r2SCAN meta-GGA gives YSc5Ga3 in P63/mcm a K0 of 72 GPa.